Simulation summary

Crystal  Space group  System  Functional  Remark  Result
buetschliite (K2CaC2O6)  -  (0001) in-plane biaxial strain of +3%  PBEsol+D3  doubtful  hole effective mass mh* harmonically averaged over directions 2.463 m₀
HfGeN2  P4/mmm  -  r²SCAN+rVV10  -  atomic volume 11.7 Å³/atom
YSc2InN4  P4mm  -  GGA-PBE  -  atomic volume 12.8 Å³/atom
HfZrCSe  R3m  (0001)-plane biaxial strain: +2.4%, cell clamped out of plane  GGA-PBE  doubtful  mean magnitude of the group velocity on the Fermi surface 5.060 10⁵ m/s
SrHfTe6  -  2D form, both in-plane lattice constants changed by +1%  BLYP  -  theoretical energy gap 0.00 eV
ordered NbAs0.5P0.5  Imm2  ε_[100] = +1%, uniaxial  MACE-MPA-0 (machine-learned potential)  without LO-TO splitting  ω_max(Γ) 285 cm⁻¹
NiGa2Te4  P-42m  -  DFT-LDA  -  density of states within about 0.4 eV of the Fermi energy 0.696 states/eV per atom
ordered Zr0.25Hf0.75O2  P2/m  -  GGA-PBE  -  average distance from the Hf site to its 6 nearest neighbors 2.106 angstrom
CdPb3Cu2O6  P4mm  -  DFT-LDA  -  density of states within about 0.4 eV of the Fermi energy 0.253 states/eV per atom
Pt2MnGa  Fm-3m  using the Co2MnGa cell parameters  PET-OMat-S (machine-learned potential)  without LO-TO splitting  ω_max(Γ) 331 cm⁻¹
CoPtAl2  P4/mmm  -  GGA-PBE  -  elastic stiffness constant C12 164.9 GPa; elastic stiffness constant C13 150.6 GPa; elastic stiffness constant C33 250.2 GPa; elastic stiffness constant C44 104.2 GPa; maximum spin magnetic moment on a single atom 0.799 μB; Hill-averaged Poisson ratio 0.336
CdHgSeTe  R3m  +3% biaxial strain in the (0001) plane, other dimensions held  GGA-PBE  -  mean nearest-neighbour (NN) spacing 2.801 angstrom; minimum distance from Se to its nearest neighbors 2.753 angstrom; d_max from Se to its first coordination shell 2.812 angstrom
SnGe3SSe3  Pm  ε_[001] = -1.5%, uniaxial  rev-vdW-DF2  -  atomic volume 23.6 Å³/atom
Pt3GeO4  Cm  -  DFT-LDA  doubtful: it includes the strain energy of another functional's geometry  ΔHf -0.36 eV per atom
LuScO3  C2/m  -  MACE-MPA-0 (machine-learned potential)  -  atomic volume 13.2 Å³/atom
Fe3Pb2  R-3m  -  DFT-LDA  -  atomic volume 16.1 Å³/atom
NaBaZrBiO6  F-43m  -  HSE03  -  theoretical lowest direct bandgap 2.805 eV
In4O4SSe  Pmmm  (001)-plane biaxial strain: +2%, cell clamped out of plane  GGA-PBEsol  doubtful  density of states within about 0.2 eV of the Fermi energy 0.035 states/eV per atom
Ta6CN2  C2/m  -  PET-OMat-S (machine-learned potential)  -  ΔHf -0.79 eV per atom
Co3Pd  Imm2  -  GGA-PBEsol  -  theoretical energy gap 0.00 eV
ordered GeS0.25Se0.75  Pm  (001) in-plane biaxial strain of +0.5%  GW (G0W0 from PBE)  -  theoretical lowest direct bandgap 1.397 eV
KLaSn2O6  P4/mmm  -  GGA-PBEsol  -  electron effective mass 0.21 m₀
TaNb2C3  Cm  -  GGA-PBE  -  density of states within about 0.2 eV of the Fermi energy 0.817 states/eV per atom
AlBNP  R3m  -  PBE+D3(BJ)  -  lattice parameter along the a axis 3.152 angstrom; cell length c 15.85 angstrom; density 3.025 g cm⁻³; mean nearest-neighbour (NN) spacing 1.765 angstrom